| Formula | Case | Method | Remark | Quadrupole coupling C_Q of ⁶⁷Zn [MHz] |
|---|---|---|---|---|
| a-InGaZnO$_4$ (cooling rate 3 K/ps) | Zn atom (bonded to 4 O; to 5 O without the defect; 2.30 Å from the defect) at an O vacancy holding one H (charge +1; as H on metal; the missing O was bonded to 1 In, 1 Ga and 2 Zn; nearest metals Zn at 1.8 Å, In at 2.2 Å, Zn at 2.3 Å, Zn at 3.0 Å and Ga at 3.1 Å) | HSE06 on r2SCAN geometries | such values missed their lab check; a learned potential made the glass | 20.3 |